DFT results

According to DFT-r2SCAN, the (12-1) face of Ba5 O9 Sr2 [P-1] (remark: with the H2O split) has an E$_{ads}$(H$_{2}$O) of -1.74 eV.

At the DFT-r2SCAN level, the (110) surface of Pb2WO5 [C2/m] shows an E$_{ads}$(H$_{2}$O) of -0.56 eV.

At the DFT-r2SCAN level, the (001) face of Ba2 O4 Sr1 [P4/nmm] (remark: with the H2O split) shows an E$_{ads}$(H$_{2}$O) of -1.35 eV.

At the DFT-r2SCAN level, the (0001) face of alpha-alumina (remark: with the H2O split) shows an E$_{ads}$(H$_{2}$O) of -1.69 eV.

According to DFT-r2SCAN, the (001) surface of Pb2ZnSi2O7 [Fddd] has an E$_{ads}$(H$_{2}$O) of -0.77 eV.

At the DFT-r2SCAN level, the (001) face of stolzite (lead tungstate) shows an E$_{ads}$(H$_{2}$O) of -0.64 eV.

At the DFT-r2SCAN level, the (001) face of O4 Pa1 Y1 [C2/m] shows an E$_{ads}$(H$_{2}$O) of -0.66 eV.

At the DFT-r2SCAN level, the (100) face of Ga4 In1 O15 Sc3 Ti1 Zn1 [C2] shows an E$_{ads}$(H$_{2}$O) of -0.71 eV.

At the DFT-r2SCAN level, the (010) face of O7 Tl2 W2 [P2$_{1}$/c] shows an E$_{ads}$(H$_{2}$O) of -0.64 eV.

According to DFT-r2SCAN, the (0001) face of barium orthovanadate (Ba$_{3}$V$_{2}$O$_{8}$) [R-3m] has an E$_{ads}$(H$_{2}$O) of -0.79 eV.